B2GP-PLYP-D3(BJ)//ωB97X-D3(BJ) run on gas-phase dissociative electron attachment e⁻ + Me2NNH2 → (CH3)2NNH + H⁻, parent molecule: 1,1-dimethylhydrazine (remark: not checked against measurements) finished: thermochemical threshold energy at 0 K = 2.79 eV
scalar-relativistic PBE0 run on an isolated pair of neutral K and Y atoms, lowest electronic state found, head-on collision, by centre-of-mass energy (remark: not checked against measurements) finished: distance of closest approach (at 1 eV) = 2.445 Å, distance of closest approach (at 3 eV) = 2.109 Å, distance of closest approach (at 10 eV) = 1.748 Å, distance of closest approach (at 30 eV) = 1.424 Å, distance of closest approach (at 100 eV) = 1.086 Å, distance of closest approach (at 300 eV) = 0.815 Å
ωB97M-V/C-PCM//B3LYP-D4 with no outer waters run on binding of the C3H3N2⁻ anion to [Pt(H2O)4]²⁺ yielding [Pt(C3H4N2)(OH)(H2O)2]⁺ + H2O in water, ligand, in any protonation state: pyrazole (remark: the same calculation in ωB97M-V/SMD missed its lab check) finished: log10 of the binding constant at 25 °C = 40.7
scalar-relativistic r2SCAN run on free pair of neutral sodium and scandium atoms, lowest electronic state found, the interaction energy over the bare nuclei's repulsion (remark: not checked against measurements) finished: screening function (2.6 Å apart) = -8.79e-05, screening function (2.8 Å apart) = -0.000211
DFT (PBEsol) run on Si, Br interstitial migration, path: the lowest for long-range travel, charge +1 (remark: a change of spin could lower the barrier; a rival form or path lies close; the same calculation in r2SCAN missed its lab check) finished: lowest principal value of the saddle's elastic dipole less the ground state's orientation average (positive if it expands the crystal) = -4.0 eV, middle principal value of the saddle's elastic dipole less the ground state's orientation average (positive if it expands the crystal) = 1.8 eV, highest principal value of the saddle's elastic dipole less the ground state's orientation average (positive if it expands the crystal) = 7.0 eV
RPBE-D3//r2SCAN+rVV10 run on atomic O adsorbed on bare bixbyite In2O3(111), coverage 0.56 per nm² (remark: not checked against measurements; a bond of the surface opens) finished: adsorption energy (negative if bound) = -2.05 eV, adsorption energy (against half a free O2 molecule) = 0.84 eV
r2SCAN + T-matrix run on AlN, S dopant on a N site (S_N), charge +1 (remark: not checked against measurements; the defect's scattering is probably a little low; a weak resonance can come from the cell's size) finished: resonant phonon-scattering frequency = 5.2 THz
ωB97X-D3(BJ) run on transition structure for the gas-phase conversion of MoCl5 and HOSiH2OSiH2OH into Mo(OSiH2OSiH2OH)Cl4 and HCl, doublet path; path: proton relay through the neighboring OH; second reactant: a molecular model of a pair of neighbouring silanols; surface modeled: silica finished: magnitude of the imaginary frequency = 118 cm-1, total Hirshfeld charge on the first reactant's atoms = -0.23 e, net spin population on the first reactant's atoms = 1.00